According to r2SCAN, a (-411)-oriented surface of In3Al8BiSb12 (No. 1) has an E_surf of 0.50 J/m2.
According to r2SCAN+U, the (103) surface of MgNi2O3 (Immm) has an E_surf of 1.12 J/m2.
According to r2SCAN, a (101)-oriented surface of MgCu6Al6 (No. 71) has an E_surf of 1.31 J/m2.
According to r2SCAN, the (010) surface of PbCuAsO4 (P-1) has an E_surf of 0.31 J/m2.
According to r2SCAN, a (411)-oriented surface of LaMg8Al4 (No. 139) has an E_surf of 0.86 J/m2.
At the r2SCAN level, the (001) surface of Mg36Ir17Ag (P4/mmm) shows an E_surf of 0.60 J/m2.
At the r2SCAN level, a (001)-oriented surface of In2AlAs3 (No. 119) shows an E_surf of 0.82 J/m2.
At the r2SCAN level, a (100)-oriented surface of elpasolite-type (NH4)2NaAlF6 (remark: perhaps lowered by a distortion) shows an E_surf of 0.49 J/m2.